Formula	Symmetry	Theory	Formation energy per atom [eV/atom]
CaMgS2O8	P-3m1, no. 164	MS-B86bl	-1.97
In3P2As	Imm2	PET-OMAD-S (machine-learned potential)	-0.20